First-principles data

Q: What does HSE06 give for Cu_C in C (space group Fd3̄m) (charge -1, spin 1, about C2v symmetry, nucleus: C with 3 C at 1.50 Å and 1 Cu at 1.81 Å, 1.81 Å from the atom with the most spin, mean of 2 alike)?
A: The carbon-13 contact hyperfine coupling is 47.2 MHz, the dipolar ¹³C hyperfine coupling constant T (A∥ = a_iso + 2T) is 21.3 MHz, the integrated spin magnetization in the atom's Voronoi volume is 0.344 electrons, the atomic s spin population ρs (PAW sphere) is 0.020 electrons and the p-orbital spin population in the atom's PAW sphere is 0.225 electrons.

Q: What does PBEsol on HSE06 geometries give for a Mg_Si-V_C pair in 4H-SiC (4H polytype, charge +1, spin 1/2, on the hexagonal site of Si and the quasi-cubic site of C, about C1 symmetry, nucleus: C with 4 Si at 1.88 to 1.89 Å, 2.91 Å from the atom with the most spin, the highest in isotropic coupling's size of 3 such)?
A: The carbon-13 contact hyperfine coupling is 8.12 MHz, the dipolar ¹³C hyperfine coupling constant T (A∥ = a_iso + 2T) is 5.55 MHz and the integrated spin magnetization in the atom's Voronoi volume is 0.051 electrons.

Task: estimate the DD-PBE0 on HSE06 geometries result for Au on Si's site next to C on Si's site in diamond cubic Si (space group Fd-3m) (charge -1, spin 1, about C3v symmetry, nucleus: C with 3 Si at 1.92 Å and 1 Au at 2.26 Å, part of the defect, 2.26 Å from the atom with the most spin).
Answer: carbon-13 contact hyperfine coupling -4.00 MHz, dipolar ¹³C hyperfine coupling constant T (A∥ = a_iso + 2T) -1.18 MHz and integrated spin magnetization in the atom's Voronoi volume 0.027 electrons

Task: estimate the DD-PBE0 on HSE06 geometries result for Cᵢ in quartz (SiO₂) (space group P3₂21) (charge -1, spin 1/2, about C1 symmetry, nucleus: C with 1 O at 1.33 Å and 2 Si at 1.81 Å, part of the defect and with the most spin).
Answer: carbon-13 contact hyperfine coupling 50.2 MHz, dipolar ¹³C hyperfine coupling constant T (A∥ = a_iso + 2T) 57.4 MHz and integrated spin magnetization in the atom's Voronoi volume 0.636 electrons